At the LDA level, Mg3In2GeO8 in Cm shows a theoretical band gap of 1.71 eV.
At the PBE+D3(BJ) level, Al5 As2 P3 in No. 160 (+4.5% biaxial strain in (0001), no Poisson relaxation) shows an electron effective mass of 0.36 m_e.